Calculated properties

* La2IrPd3As4 [P-4m2]: r2SCAN plasma frequency 3.37 eV, rms band velocity at the Fermi level 4.96 ×10⁵ m/s, electrical resistivity times electron MFP 23.6 ×10⁻¹⁶ Ω m², lowest plasma frequency ω<sub>p</sub> 2.47 eV, maximum Drude plasma frequency 3.73 eV, electrical resistivity times electron mean free path (ρ·λ) for transport along the best axis 18.5 ×10⁻¹⁶ Ω m²